1. tetragonal Cu₄Cl₂IBr (I4̄, tetragonal): ωB97X computed E_g 6.99 eV
2. trigonal BaEuIrZn₆ (P3m1, trigonal): PET-OMat-S (machine-learned potential) (remark: doubtful: it relaxed to a cell whose proportions differ from the given one's by over 8%; without LO-TO splitting) highest-frequency Γ mode without LO–TO splitting 182 cm-1
3. tetragonal ZrPt₆Ag (P4/mmm, tetragonal): DFT-HSE06 computed E_g 0.00 eV
4. orthorhombic SrIrNi (Imma, orthorhombic): DFT (LDA) (remark: doubtful: it includes the strain energy of another functional's geometry) ΔH_f -0.19 eV/atom
5. Ti8SiC3 (R-3m), -1.2% biaxial strain in the (10-10) plane: PET-OMat-S (machine-learned potential) strain energy E_s 2.598 meV/atom, average in-plane stress (tensile positive) -2.384 GPa
6. Cd3ZnS3Te (P3m1), +2% uniaxial strain along [11-20], other dimensions held: DFT-PBEsol strain energy E_s 1.809 meV/atom, tension-positive uniaxial stress 1.433 GPa
7. Ag2Se (P-3m1): DFT-r2SCAN D_calc 7.927 g/cc, average nearest-neighbor distance 2.736 Å, lattice parameter along the a axis 4.255 Å, c 3.937 Å, average nearest-neighbor distance at the 6-coordinate Ag site 2.815 Å [experimental value: Ag2Se (orthorhombic, P212121): density = 8.237 g/cm³ (293 K, X-ray diffraction)]
8. Si3GeSn2 (P3m1): DFT-PBEsol ΔH_f 0.14 eV/atom